A surface O atom (bonded to H and Si, and to Hf of the adsorbate; level with the adsorbate-free surface's top heavy atom) beside the adsorbed product of the step O-Hf(NEt2)3* + NH3 → O-Hf(NH2)(NEt2)2* + HNEt2 (earlier: Hf(NEt2)4 binds at O-H and loses NEt2 as HNEt2) on (101) face of alpha-cristobalite SiO2 carrying 4.9 hydroxyls per square nanometre as single silanols (at a coverage of 0.61/nm²) was studied in PBEsol ΔSCF on r2SCAN+rVV10 geometries (remark: its lab check passed, but had no case like this; the product may have lower forms), where its EB(O 1s) (adsorbate-free surface E_vac = 0, calibrated to one experimental line) equals 538.75 eV and its ΔBE(O 1s) vs. the substrate peak equals 0.80 eV.